Calculated properties

formula	symmetry	functional	remark	calculated band gap E<sub>g</sub> [eV]	measured
K21Na19Cl40	Imm2	HSE	-	6.33	-
Ba4SbTe2F7	R3m	HSE06+D3	-	1.47	-
lanthanum dioxymonocyanamide (La<sub>2</sub>O<sub>2</sub>(CN<sub>2</sub>))	P-3m1	DD-r2SCANH with spin-orbit coupling	-	5.89	-
yttrium hydride oxide (YHO)	Pnma	HSE	-	3.98	YHO (fcc): optical gap = 3.6 eV (film, direct allowed transitions, approximate value)
MgZnP	P-3m1	r²SCAN	-	0.21	-
LaZrF7	P21	r²SCAN	-	7.03	-
LiYCu<sub>2</sub>As<sub>2</sub>	P-3m1	r²SCAN	-	0.00	-
CuAlSn<sub>2</sub>P<sub>4</sub>	I-4	r2SCAN+rVV10	-	1.00	-
Ac<sub>2</sub>CCl<sub>2</sub>	R-3m	HSE	-	1.04	-
NbCoSi	Pnma	r²SCAN	-	0.00	-
Mg3ZnO4	I4/mmm	HSE	-	4.40	-
Mn3Pd3Ge2As	P-62m	r²SCAN	-	0.00	-
K<sub>2</sub>PtTe	Cmcm	HSE	-	0.63	-
sanbornite (barium disilicate)	-	an optimally tuned hybrid with spin-orbit coupling	-	8.46	-
AcAsTe3S	P4/nmm	r2SCAN+rVV10	-	0.00	-
Li<sub>3</sub>Ge<sub>2</sub>Cl<sub>7</sub>	P-1	HSE	-	3.95	-
BiOAt	P4/nmm	DD-r2SCANH with spin-orbit coupling	-	0.94	-
CrVO4-type indium phosphate	-	HSE	-	4.53	band gap = 4.5 eV (orthorhombic)
CsBa<sub>2</sub>LuS<sub>4</sub>	Cmmm	HSE	-	2.91	-
calcium stannate (CaSnO<sub>3</sub>)	R3c	DD-r2SCANH with spin-orbit coupling	-	5.20	CaSnO3 (orthorhombic perovskite): band gap = 4.4 eV
CsYZnSe<sub>3</sub>	Cmcm	HSE	-	3.11	band gap = 2.29 eV (orthorhombic, single crystal, (001) face)
uranium trioxide (UO<sub>3</sub>)	Immm	r2SCAN+D4	-	1.68	UO3 (phase not stated): band gap = 2.3 eV
CaBiO<sub>3</sub>	R3	r2SCAN+rVV10	-	1.18	-
HgUO<sub>3</sub>	Pm-3m	r2SCAN+D4	-	0.00	-
cobalt triphosphide (CoP<sub>3</sub>)	Im-3	HSE	-	0.19	band gap = 0.43 eV (skutterudite, 298 K)
KLi<sub>2</sub>Cu<sub>3</sub>P<sub>2</sub>	R-3m	HSE	-	0.89	-
ZnGaON	Pmn2<sub>1</sub>	HSE	-	2.63	-
LiNdTi<sub>2</sub>O<sub>6</sub>	Pmc2<sub>1</sub>	HSE	4f levels left out	4.72	-
ordered Hf<sub>0.5</sub>Zr<sub>0.5</sub>	Pmma	r²SCAN	-	0.00	-
PbPtF<sub>8</sub>	P-1	HSE	-	3.30	-
CsRbHfCl<sub>6</sub>	P3m1	DD-r2SCANH with spin-orbit coupling	-	7.34	-
normal spinel magnesium orthostannate	-	HSE	-	3.77	-